DFT results

When AlTe (Fm-3m) (uniaxial [001] strain of -1.5%) is calculated with MS-PBEl, the DOS near EF (about ±0.2 eV) is 0.427 states/eV per atom, the average vF is 10.14 10⁵ m/s, the elastic strain energy is 1.694 meV/atom and the uniaxial tensile stress (negative in compression) is -1.657 GPa.
We ran SOGGA11 on TiPd2 (I4/mmm) (-3% uniaxial strain along [001], other dimensions held) and found that its DOS near EF (about ±0.2 eV) is 0.727 states/eV per atom, its average vF is 3.092 10⁵ m/s, its elastic strain energy is 10.77 meV/atom and its uniaxial tensile stress (negative in compression) is -6.991 GPa.